We ran DFT (PBEsol) on the (110) facet of Ir-Pd-Ga compound Ir₂PdGa₃ (space group #123) (8.2 Å slab) (remark: doubtful) and found that its density of states within about 0.2 eV of the Fermi level is 0.530 states/eV per atom.

When the (10-10) facet of Zr-Pt-Ni-Zn compound Zr₃PtNi₂Zn₃ (space group #189) (6.0 Å slab) is calculated with HSE06 hybrid DFT, the density of states within about 0.2 eV of the Fermi level is 0.693 states/eV per atom.

When the (001) facet of Ba-Mg-Au compound BaMg₂Au (space group #63) (16.8 Å slab) is calculated with HSE06 hybrid DFT, the density of states within about 0.2 eV of the Fermi level is 0.459 states/eV per atom.

We ran optB88-vdW on the (10-10) surface of FeCo8Ni3 (space group P-31m) (3.7 Å film) and found that its density of states within about 0.2 eV of the Fermi level is 1.474 states/eV per atom, its spin polarisation near the Fermi level is -73.93 % and its largest spin moment on one atom is 2.525 μB.

When the (001) facet of titanium cobalt phosphide (TiCoP) (space group #62) (10.2 Å slab) is calculated with r²SCAN+rVV10, the density of states within about 0.2 eV of the Fermi level is 0.738 states/eV per atom.

We ran BLYP on the (10-10) facet of Hf-Co-Al compound HfCoAl (space group #189) (11.8 Å slab) and found that its density of states within about 0.2 eV of the Fermi level is 0.837 states/eV per atom.

We ran r2SCAN meta-GGA on the (110) facet of Zr-Cu-Ga compound ZrCu₂Ga (space group #225) (4.3 Å slab) and found that its density of states within about 0.2 eV of the Fermi level is 0.768 states/eV per atom.

We ran r2SCAN meta-GGA on TiGa (space group I41/amd) and found that its density of states within about 0.2 eV of the Fermi level is 0.688 states/eV per atom.